DFT results

mBEEF predicts that InGaPSb [P4̄m2] has a volume per atom of 27.3 Å^3/atom.